Relaxed structures from a DFT study of these cases:
- an O vacancy with added F near the interface of Al2O3 on In-terminated InAs(001)
- an O vacancy near the interface of Al2O3 on In-terminated InAs(001)

They can include metastable forms and reference structures, such as a clean host or a free molecule. Learned potentials proposed many of the starting structures, and made any amorphous part.

A periodic cell (Al62As40FH2In48O103, net moment 1 μB), relaxed in r2SCAN:
256
Lattice="12.2171 0 0 0 12.2171 0 -0.1269 -0.2775 28.9809" pbc="T T T"
In 3.262 5.433 0.02
In 2.661 0.177 0.33
In 8.961 6.124 0.528
In 6.302 8.725 0.491
In 11.939 9.054 0.52
In 6.145 2.966 0.603
In 9.209 11.839 0.626
As 1.393 4.146 1.44
As 4.459 7.281 1.633
As 1.486 10.553 1.784
As 10.749 1.296 1.9
As 4.419 1.439 1.857
As 10.664 7.369 2.049
As 7.423 10.555 1.991
As 7.588 4.533 2.078
In 0.1 5.755 3.235
In 3.034 8.921 3.201
In 2.881 2.961 3.327
In 9.18 2.889 3.361
In 9.078 8.982 3.391
In 0.046 12.019 3.447
In 5.92 12.106 3.438
In 5.948 5.988 3.457
As 1.548 7.375 4.779
As 7.604 1.348 4.856
As 1.532 1.354 4.938
As 4.469 4.376 4.907
As 10.752 4.355 4.875
As 7.57 7.46 4.928
As 4.487 10.426 4.862
As 10.672 10.471 4.886
In -0.011 8.877 6.343
In 6.062 2.846 6.394
In 3.025 5.934 6.439
In 9.16 5.883 6.357
In 6.073 8.983 6.433
In 3.03 11.981 6.42
In 9.119 11.996 6.381
In 12.185 2.824 6.454
As 4.596 1.261 7.939
As 10.645 1.279 7.928
As 1.531 4.344 7.934
As 7.626 4.357 7.901
As 10.699 7.365 7.92
As 1.5 10.423 7.9
As 7.628 10.473 7.949
As 4.608 7.408 7.956
In 3.046 2.793 9.437
In 9.111 2.798 9.438
In 9.146 8.885 9.432
In 3.102 8.975 9.431
In -0.032 11.953 9.415
In 0.009 5.831 9.464
In 6.13 5.855 9.483
In 6.124 11.977 9.507
As 1.648 7.345 10.892
As 10.683 10.424 10.944
As 1.506 1.254 10.961
As 7.645 1.286 11.046
As 10.713 4.241 10.959
As 4.597 4.27 10.982
As 7.655 7.371 11.021
As 4.602 10.452 11.043
In 0.143 8.921 12.306
In -0.049 2.685 12.54
In 9.231 5.792 12.459
In 3.153 5.867 12.495
In 9.182 11.93 12.519
In 3.056 12.021 12.518
In 6.056 2.753 12.578
In 6.058 8.827 12.579
As 10.961 7.313 13.774
As 7.712 4.239 13.999
As 1.473 4.356 13.968
As 1.555 10.399 13.971
As 7.575 10.474 14.024
As 10.801 1.052 14.185
As 4.522 1.26 14.207
As 4.66 7.217 14.156
H 8.252 7.278 15.01
In 9.39 8.92 15.039
In 8.924 2.388 15.353
In 3.078 3.044 15.481
In 0.067 5.888 15.538
In 3.033 8.929 15.526
In 6.857 6.156 15.576
In -0.044 11.524 15.697
In 5.953 11.799 15.727
O 7.287 1.235 16.024
O 11.058 9.815 16.211
O 4.718 10.07 16.192
F 3.629 4.996 16.638
O 10.939 5.238 16.855
O 6.64 7.823 16.866
O 1.39 6.828 16.952
Al 5.226 8.759 17.245
O 1.192 0.094 17.266
O 3.913 7.638 17.324
O 2.379 2.619 17.393
O 8.955 2.712 17.394
O 9.55 7.801 17.433
O 8.558 9.976 17.409
O 8.053 5.336 17.496
O 1.696 9.654 17.519
Al 9.679 6.048 17.634
Al 2.933 6.211 17.728
Al 7.231 1.398 17.782
O 11.456 1.865 17.846
Al 10.526 9.35 17.805
Al 7.903 8.406 17.89
O 6.008 0.104 17.959
Al 0.911 1.691 17.98
Al 1.13 8.146 18.118
Al 1.862 11.155 18.421
Al 8.18 3.856 18.465
O 8.603 0.614 18.607
O 5.889 9.649 18.601
Al 9.976 1.866 18.745
O 6.687 2.874 18.672
Al 8.718 11.135 18.69
O 10.481 10.839 18.824
O 11.777 8.492 18.864
O 3.452 11.407 18.94
Al 2.886 3.201 19.007
O 2.53 4.938 19.026
Al 5.13 11.231 18.986
O 2.252 7.422 19.309
O 5.499 5.183 19.417
O 9.751 5.908 19.398
O 7.548 7.695 19.474
O 1.559 2.184 19.644
O 9.152 3.173 19.839
O 0.799 11.611 19.921
Al 5.782 3.589 20.034
Al 6.245 6.568 20.021
O 8.052 10.225 19.998
O 4.212 2.699 20.086
Al 11.215 11.62 20.209
O 0.06 6.223 20.278
O 5.164 7.926 20.345
Al 6.523 9.235 20.323
O 10.593 1.035 20.357
Al 10.937 5.082 20.418
O 11.481 3.47 20.465
Al 1.788 5.762 20.465
Al 3.436 7.985 20.513
Al 11.549 7.892 20.556
Al 8.914 6.701 20.819
O 5.525 10.807 20.775
O 9.826 8.207 20.988
Al 0.752 2.867 21.058
O 2.917 9.498 21.224
O 7.337 6.154 21.347
Al 10.033 2.488 21.38
Al 1.522 0.025 21.461
O 3.004 6.582 21.487
Al 8.92 9.788 21.498
O 10.59 10.603 21.547
O 3.277 0.144 21.625
Al 4.197 1.706 21.643
O 6.649 3.636 21.575
O 1.634 4.297 21.594
O 5.892 1.135 21.666
O 9.997 5.572 21.814
O 0.281 8.342 21.908
Al 4.049 10.702 21.937
O 7.315 8.87 22.003
O 0.785 1.475 22.134
Al 6.572 11.811 22.29
O 8.723 1.744 22.355
O 8.251 11.239 22.355
Al 1.612 9.404 22.501
O 0.814 11.015 22.498
Al 7.03 2.243 22.617
Al 7.007 5.184 22.782
O 3.757 2.75 22.931
O 10.941 3.058 22.924
O 5.19 5.214 22.988
Al 3.949 6.47 22.958
O 4.779 7.966 23.142
Al 11.392 10.842 23.131
O 5.334 10.979 23.181
Al 1.428 4.642 23.369
O 0.067 5.69 23.367
Al 6.481 8.185 23.434
Al 8.946 0.269 23.473
O 10.809 0.292 23.531
O 8.412 4.379 23.535
Al 10.386 5.029 23.543
O 2.995 10.443 23.591
Al 12.026 1.777 23.671
O 7.123 0.639 23.8
Al -0.027 7.493 23.781
O 1.764 8.273 23.809
Al 4.714 3.779 23.922
O 2.779 5.619 24.047
O 7.145 6.642 24.031
O 11.477 9.406 24.149
O 6.271 2.904 24.174
O 1.002 3.213 24.297
O 10.412 6.79 24.263
Al 4.237 11.352 24.463
O 4.449 0.737 25.049
O 6.529 9.115 25
O 8.9 11.367 24.952
Al 2.651 9.207 25.05
O 0.61 0.954 25.234
Al 8.331 3.683 25.152
Al 6.449 1.335 25.34
O 10.051 4.203 25.342
O 4.47 4.571 25.555
Al 7.458 10.501 25.56
Al 3.361 5.984 25.729
O 0.353 7.554 25.653
Al 7.273 6.436 25.819
O 3.549 7.781 25.758
O 4.182 10.19 25.792
O 8.149 2.05 25.891
Al 1.275 2.516 25.893
Al 11.973 9.304 25.885
Al 10.411 6.932 25.999
O 1.42 10.184 25.979
O 7.221 4.656 26.179
Al 5.167 8.475 26.215
O 6.412 11.775 26.218
O 11.374 10.959 26.371
Al 0.671 11.817 26.398
O 8.719 7.138 26.491
Al 4.06 1.433 26.63
O 5.812 6.912 26.619
Al 9.693 11.191 26.55
O 5.611 2.278 26.71
O 2.745 2.456 26.725
Al 5.629 4.071 26.782
Al 10.864 4.082 26.888
O 10.697 8.482 26.879
O 8.402 9.997 26.947
O 0.144 3.171 27.038
O 2.255 5.677 27.06
O 11.378 5.766 27.052
Al 0.732 6.645 27.148
Al 5.083 11.021 27.131
Al 8.708 1.8 27.601
O 4.006 0.015 27.734
O 9.517 0.24 27.696
O 5.478 9.444 27.748
Al 9.098 8.596 27.761
O 10.025 2.924 27.941
O 0.953 0.379 27.979
H 9.113 5.078 28.012
O 5 4.261 28.414
O 0.949 7.675 28.482
O 7.517 1.552 28.82
In 11.921 2.053 28.815
O 8.034 7.742 28.937
O 10.023 9.76 28.952

A periodic cell (Al62As40FH2In48O103, net moment 1 μB), relaxed in r2SCAN:
256
Lattice="12.2171 0 0 0 12.2171 0 -0.1269 -0.2775 28.9809" pbc="T T T"
In 3.27 5.428 0.016
In 2.671 0.175 0.33
In 8.959 6.12 0.528
In 6.303 8.729 0.495
In 11.94 9.045 0.503
In 6.152 2.964 0.601
In 9.211 11.839 0.631
As 1.389 4.157 1.432
As 4.451 7.29 1.624
As 1.477 10.556 1.776
As 10.744 1.305 1.9
As 4.414 1.453 1.856
As 10.657 7.377 2.046
As 7.413 10.569 1.986
As 7.578 4.541 2.081
In 0.095 5.766 3.228
In 3.025 8.932 3.193
In 2.872 2.978 3.319
In 9.177 2.903 3.357
In 5.937 6.008 3.448
In 9.07 8.996 3.379
In 0.042 12.029 3.439
In 5.912 12.122 3.434
As 7.593 1.37 4.85
As 1.535 7.395 4.772
As 1.517 1.376 4.928
As 4.451 4.405 4.896
As 10.743 4.376 4.87
As 7.553 7.487 4.918
As 4.473 10.445 4.854
As 10.657 10.494 4.875
In 9.143 5.912 6.337
In -0.026 8.904 6.327
In 12.173 2.845 6.448
In 6.051 2.885 6.373
In 3.008 5.959 6.433
In 6.06 9.012 6.427
In 3.016 12.006 6.405
In 9.108 12.021 6.372
As 4.572 1.311 7.908
As 10.627 1.307 7.924
As 1.507 4.377 7.931
As 7.607 4.397 7.885
As 4.586 7.442 7.949
As 10.668 7.405 7.899
As 1.474 10.459 7.884
As 7.611 10.51 7.944
In 3.025 2.824 9.426
In 9.094 2.844 9.419
In -0.033 5.871 9.438
In 9.132 8.927 9.427
In 3.071 9.011 9.411
In 12.162 11.979 9.412
In 6.114 5.898 9.47
In 6.108 12.049 9.471
As 1.59 7.394 10.864
As 1.477 1.294 10.951
As 7.622 1.346 11.028
As 4.589 4.298 10.964
As 10.683 4.288 10.951
As 7.636 7.414 11.013
As 4.557 10.545 10.982
As 10.664 10.457 10.957
In 0.112 8.947 12.336
In 3.089 5.88 12.418
In 12.148 2.736 12.526
In 9.206 5.83 12.465
In 6.057 8.973 12.484
In 9.169 12.007 12.499
In 3.018 12.065 12.517
In 6.052 2.806 12.586
As 10.932 7.33 13.811
As 7.666 4.319 14.038
As 1.463 4.393 13.954
As 4.483 7.443 13.978
As 1.507 10.462 13.986
As 7.556 10.568 14.004
As 10.757 1.135 14.183
As 4.503 1.296 14.191
H 8.088 7.463 14.754
In 9.384 9.015 15.004
In 6.607 6.431 15.159
In 8.88 2.454 15.383
In 3.063 3.073 15.47
In 0.048 5.881 15.557
In 2.955 9.037 15.615
In 12.109 11.597 15.705
In 5.912 11.84 15.73
O 7.254 1.265 16.023
O 11.049 9.846 16.206
O 4.731 10.078 16.176
F 3.635 5.005 16.61
O 6.625 7.763 16.817
O 10.961 5.113 16.852
O 1.38 6.812 16.968
O 3.906 7.648 17.235
Al 5.245 8.753 17.219
O 1.192 0.083 17.262
O 9.622 7.697 17.34
O 2.374 2.614 17.378
O 8.926 2.666 17.43
O 8.58 9.841 17.43
O 1.709 9.635 17.533
O 8.122 5.322 17.738
Al 9.751 5.954 17.69
Al 2.949 6.214 17.718
Al 7.244 1.372 17.789
O 11.449 1.823 17.833
Al 7.965 8.213 17.807
Al 10.528 9.294 17.784
O 6.014 0.078 17.952
Al 0.908 1.683 17.973
Al 1.149 8.12 18.144
Al 1.858 11.152 18.426
Al 8.175 3.797 18.538
O 8.621 0.544 18.573
O 5.845 9.629 18.599
O 6.687 2.815 18.725
Al 8.718 11.061 18.671
Al 9.978 1.815 18.751
O 10.484 10.785 18.817
O 11.788 8.459 18.865
O 3.448 11.424 18.93
Al 2.898 3.175 18.997
O 2.559 4.915 19.012
Al 5.124 11.215 18.99
O 2.328 7.403 19.283
O 5.475 5.152 19.445
O 7.573 7.683 19.438
O 9.943 6.007 19.452
O 1.566 2.163 19.631
O 9.18 3.126 19.867
O 0.801 11.581 19.92
Al 6.297 6.524 19.982
O 8.045 10.227 20.014
O 4.205 2.667 20.096
Al 5.772 3.561 20.056
Al 11.213 11.582 20.199
O 0.156 6.215 20.323
O 5.208 7.877 20.338
Al 6.543 9.204 20.287
O 10.61 1.004 20.353
O 11.513 3.452 20.481
Al 11.034 5.084 20.479
Al 1.856 5.719 20.474
Al 3.486 7.959 20.515
Al 11.553 7.858 20.558
Al 8.975 6.674 20.842
O 5.528 10.785 20.775
O 9.837 8.201 21.023
Al 0.784 2.838 21.063
O 2.937 9.466 21.222
O 7.39 6.108 21.312
Al 10.059 2.459 21.389
Al 1.529 -0.008 21.461
O 3.043 6.562 21.489
Al 8.921 9.769 21.502
O 10.593 10.59 21.549
O 3.284 0.115 21.63
O 6.661 3.611 21.586
O 1.677 4.262 21.603
O 5.905 1.111 21.668
Al 4.207 1.674 21.651
O 10.042 5.548 21.845
O 0.277 8.332 21.913
Al 4.063 10.674 21.94
O 7.321 8.843 21.987
O 0.805 1.447 22.136
Al 6.583 11.782 22.286
O 8.742 1.717 22.362
O 8.259 11.207 22.381
Al 1.622 9.375 22.494
O 0.825 10.985 22.498
Al 7.045 2.214 22.622
Al 7.035 5.165 22.766
O 3.785 2.726 22.939
O 10.96 3.029 22.937
O 5.22 5.196 22.993
Al 3.98 6.45 22.962
O 4.793 7.954 23.147
Al 11.402 10.816 23.128
O 5.344 10.961 23.185
Al 1.456 4.62 23.378
O 0.092 5.664 23.382
Al 6.498 8.175 23.425
Al 8.96 0.247 23.48
O 10.827 0.267 23.535
O 8.432 4.362 23.535
Al 10.406 5 23.569
O 3.006 10.419 23.591
Al 12.045 1.748 23.676
O 7.134 0.62 23.804
Al -0.015 7.472 23.788
O 1.768 8.254 23.811
Al 4.742 3.76 23.923
O 2.805 5.605 24.046
O 7.173 6.632 24.011
O 6.297 2.886 24.184
O 11.478 9.389 24.16
O 1.03 3.188 24.3
O 10.432 6.766 24.277
Al 4.243 11.338 24.462
O 6.546 9.102 24.994
Al 2.656 9.192 25.048
O 8.915 11.361 24.964
O 4.459 0.721 25.056
Al 8.335 3.662 25.148
O 0.626 0.933 25.239
Al 6.464 1.316 25.346
O 10.059 4.18 25.346
O 4.482 4.547 25.554
Al 7.471 10.49 25.557
Al 3.385 5.973 25.73
O 0.364 7.543 25.663
Al 7.288 6.423 25.801
O 3.553 7.771 25.759
O 4.192 10.177 25.79
O 8.16 2.033 25.899
Al 1.291 2.496 25.898
Al 11.979 9.289 25.891
Al 10.424 6.919 26.011
O 1.428 10.169 25.982
O 7.234 4.644 26.175
Al 5.177 8.461 26.201
O 6.425 11.761 26.223
O 11.383 10.942 26.389
Al 0.679 11.8 26.405
O 8.726 7.13 26.49
Al 4.074 1.418 26.637
O 5.812 6.889 26.584
Al 9.702 11.182 26.56
O 5.625 2.263 26.717
O 2.755 2.433 26.744
Al 5.644 4.059 26.781
Al 10.877 4.066 26.889
O 10.711 8.464 26.902
O 8.411 9.986 26.947
O 0.154 3.153 27.037
O 2.271 5.664 27.057
O 11.39 5.749 27.056
Al 5.094 11.003 27.128
Al 0.746 6.628 27.152
Al 8.719 1.793 27.608
O 4.021 -0.003 27.741
O 9.527 0.233 27.703
O 5.491 9.424 27.738
Al 9.099 8.586 27.765
O 10.035 2.918 27.948
O 0.959 0.368 27.984
H 9.118 5.071 28.017
O 5.011 4.259 28.411
O 0.96 7.644 28.499
O 7.53 1.549 28.831
In 11.929 2.044 28.817
O 8.029 7.736 28.936
O 10.018 9.756 28.96

A periodic cell (Al62As40FH2In48O103, net moment 1 μB), relaxed in r2SCAN:
256
Lattice="12.2171 0 0 0 12.2171 0 -0.1269 -0.2775 28.9809" pbc="T T T"
In 3.276 5.427 0.028
In 2.669 0.173 0.325
In 8.965 6.125 0.532
In 6.311 8.725 0.5
In 11.942 9.048 0.522
In 6.158 2.961 0.609
In 9.217 11.832 0.608
As 1.395 4.15 1.44
As 4.462 7.284 1.635
As 1.485 10.556 1.782
As 10.745 1.297 1.89
As 4.419 1.443 1.856
As 7.426 10.566 1.986
As 7.588 4.538 2.084
As 10.661 7.375 2.057
In 0.1 5.761 3.237
In 3.032 8.926 3.202
In 2.88 2.966 3.328
In 9.181 2.892 3.36
In 9.075 8.994 3.395
In 0.043 12.026 3.443
In 5.92 12.111 3.437
In 5.947 5.994 3.463
As 1.543 7.386 4.781
As 1.524 1.365 4.938
As 7.601 1.358 4.856
As 4.462 4.386 4.91
As 10.748 4.365 4.873
As 7.564 7.475 4.931
As 4.483 10.435 4.861
As 10.666 10.489 4.889
In -0.019 8.891 6.342
In 6.057 2.857 6.394
In 3.019 5.948 6.443
In 9.156 5.898 6.356
In 6.064 8.995 6.439
In 3.027 11.994 6.418
In 9.117 12.017 6.389
In 12.181 2.839 6.455
As 4.585 1.281 7.941
As 10.636 1.31 7.938
As 1.521 4.364 7.939
As 7.615 4.378 7.897
As 10.691 7.381 7.921
As 1.488 10.442 7.896
As 7.617 10.494 7.948
As 4.594 7.427 7.965
In 3.038 2.817 9.441
In 9.103 2.84 9.448
In 9.134 8.905 9.428
In 3.076 8.991 9.434
In -0.034 11.981 9.412
In 0 5.851 9.472
In 6.12 5.87 9.487
In 6.116 12 9.509
As 1.627 7.367 10.911
As 10.676 10.45 10.927
As 1.497 1.283 10.967
As 7.628 1.327 11.043
As 4.58 4.295 10.993
As 10.695 4.286 10.983
As 7.65 7.384 11.016
As 4.576 10.479 11.032
In 0.111 8.944 12.313
In 12.151 2.712 12.543
In 3.133 5.886 12.515
In 9.244 5.859 12.503
In 6.022 8.828 12.543
In 9.179 11.964 12.488
In 3.06 12.063 12.525
In 6.042 2.785 12.594
As 10.889 7.45 13.845
As 7.528 10.511 13.94
As 7.697 4.286 14.01
As 1.439 4.383 13.989
As 1.544 10.434 13.954
As 10.774 1.075 14.183
As 4.54 1.266 14.233
As 4.673 7.224 14.167
H 8.311 7.309 15.14
In 9.275 9.053 15.173
In 8.898 2.418 15.354
In 3.058 3.037 15.466
In 0.037 5.966 15.524
In 3.042 8.957 15.476
In 6.891 6.179 15.646
In -0.055 11.551 15.681
In 6.007 11.769 15.744
O 7.279 1.257 16.054
O 4.712 10.074 16.219
O 11.047 9.852 16.256
F 3.666 4.949 16.637
O 10.872 5.439 16.853
O 6.647 7.843 16.907
O 1.409 6.784 16.969
Al 5.2 8.732 17.242
O 8.298 10.149 17.227
O 1.208 0.075 17.256
O 3.909 7.601 17.335
O 2.385 2.599 17.388
O 9.007 2.766 17.388
O 8.026 5.381 17.52
O 1.702 9.629 17.505
O 9.488 7.98 17.599
Al 2.958 6.158 17.72
Al 9.605 6.192 17.669
Al 7.209 1.403 17.806
O 11.472 1.843 17.836
Al 10.689 9.316 17.865
O 6.009 0.098 17.991
Al 0.926 1.667 17.977
Al 7.798 8.611 17.982
Al 1.208 8.108 18.128
Al 1.868 11.13 18.406
Al 8.209 3.885 18.461
O 8.611 0.64 18.6
O 5.894 9.608 18.609
Al 8.692 11.153 18.584
Al 9.989 1.885 18.731
O 6.711 2.898 18.67
O 10.441 10.809 18.797
O 11.871 8.475 18.912
Al 2.894 3.173 19.002
O 2.534 4.906 19.025
Al 5.134 11.201 18.988
O 3.454 11.357 18.952
O 2.277 7.383 19.339
O 5.467 5.177 19.428
O 9.731 5.912 19.407
O 7.521 7.685 19.498
O 1.571 2.153 19.644
O 9.168 3.188 19.841
O 8.079 10.141 19.885
O 0.784 11.589 19.895
Al 5.784 3.585 20.032
Al 6.236 6.552 20.024
O 4.224 2.676 20.076
Al 11.198 11.612 20.179
O 10.594 1.028 20.339
O 0.062 6.188 20.283
Al 6.51 9.2 20.349
O 11.494 3.456 20.446
Al 10.922 5.06 20.403
O 5.158 7.908 20.375
Al 1.796 5.735 20.467
Al 3.437 7.955 20.549
Al 11.57 7.85 20.586
Al 8.904 6.701 20.827
O 5.54 10.786 20.773
O 9.842 8.193 20.985
Al 0.757 2.848 21.053
O 2.918 9.477 21.235
Al 1.518 0.003 21.436
Al 10.04 2.477 21.372
O 7.331 6.138 21.353
Al 8.932 9.78 21.44
O 3.001 6.55 21.513
O 10.599 10.587 21.52
O 3.275 0.126 21.61
Al 4.195 1.691 21.636
O 6.649 3.623 21.572
O 1.643 4.271 21.595
O 5.89 1.122 21.656
O 10.002 5.562 21.812
O 0.293 8.309 21.936
Al 4.045 10.69 21.935
O 7.333 8.872 22.002
O 0.787 1.45 22.122
O 8.727 1.736 22.342
O 8.252 11.252 22.26
Al 6.566 11.799 22.272
Al 1.621 9.39 22.519
O 0.818 10.994 22.48
Al 7.033 2.227 22.606
Al 7.011 5.164 22.785
O 3.758 2.733 22.926
O 10.953 3.039 22.908
O 5.198 5.192 23.002
Al 3.957 6.447 22.976
O 4.792 7.944 23.145
Al 11.397 10.823 23.113
O 5.336 10.962 23.173
Al 8.948 0.245 23.433
Al 1.438 4.619 23.368
O 0.077 5.668 23.372
Al 6.495 8.166 23.431
O 10.81 0.271 23.508
O 8.417 4.358 23.53
Al 10.4 5.02 23.539
O 2.995 10.433 23.595
Al 12.032 1.755 23.66
O 7.132 0.61 23.782
Al -0.011 7.472 23.785
O 1.783 8.255 23.822
Al 4.717 3.753 23.925
O 7.162 6.626 24.027
O 2.784 5.595 24.06
O 11.491 9.397 24.144
O 6.272 2.874 24.164
O 1.009 3.187 24.289
O 10.423 6.778 24.261
Al 4.245 11.335 24.462
O 8.903 11.328 24.908
O 4.462 0.72 25.043
O 6.533 9.094 24.993
Al 8.347 3.664 25.145
Al 2.661 9.191 25.064
O 0.609 0.933 25.226
Al 6.458 1.315 25.326
O 10.065 4.187 25.329
Al 7.462 10.479 25.545
O 4.478 4.547 25.559
Al 3.371 5.963 25.739
O 0.359 7.54 25.655
Al 7.286 6.415 25.815
O 3.558 7.762 25.767
O 4.19 10.173 25.79
O 8.157 2.029 25.876
Al 1.281 2.493 25.885
Al 11.979 9.292 25.882
Al 10.422 6.921 25.997
O 1.426 10.169 25.986
O 7.234 4.634 26.173
Al 5.179 8.451 26.215
O 6.423 11.756 26.206
O 11.376 10.948 26.361
Al 0.674 11.803 26.396
O 8.729 7.122 26.488
Al 9.695 11.183 26.516
Al 4.074 1.415 26.626
O 5.821 6.886 26.609
O 5.624 2.259 26.703
O 2.752 2.429 26.713
Al 5.642 4.052 26.781
Al 10.878 4.067 26.877
O 10.705 8.471 26.877
O 8.415 9.985 26.928
O 0.157 3.158 27.031
O 11.385 5.752 27.048
O 2.262 5.664 27.069
Al 5.096 11.003 27.127
Al 0.739 6.632 27.151
Al 8.713 1.79 27.589
O 4.021 -0.002 27.732
O 9.51 0.224 27.67
O 5.494 9.426 27.742
Al 9.104 8.588 27.756
O 10.033 2.911 27.924
O 0.958 0.369 27.974
H 9.125 5.066 28.025
O 5.01 4.247 28.411
O 0.95 7.663 28.486
O 7.527 1.551 28.814
In 11.932 2.05 28.813
O 8.035 7.738 28.928
O 10.024 9.748 28.951
